{"compound": "the reactant complex of the gas-phase protolysis In(CH3)3 + PH3 → In(CH3)2(PH2) + CH4", "system": "singlet", "method": "ωB97X-D3(BJ)", "hydrogen–carbon distance for the bond that the reaction forms [Å]": 4.13, "Mayer bond order for the hydrogen–carbon bond established in the course of the reaction": 0.00}
{"compound": "orthorhombic hafnium oxide", "space_group": "Pca21, orthorhombic", "system": "Y-for-Hf substitution neighboring a Zr-for-Hf substitution, charge 0, spin 1/2, about C1 symmetry, nucleus: Hf with 7 O at 2.03 to 2.25 Å, 2.25 Å from the atom with the most spin", "method": "hybrid DFT (HSE06)", "remark": "the electron may be partly the host's own; the isotropic part lacks core polarization", "A_iso(¹⁷⁷Hf) [MHz]": -9.23, "axial part (A∥ − A_iso)/2 of the ¹⁷⁷Hf hyperfine tensor [MHz]": 0.29}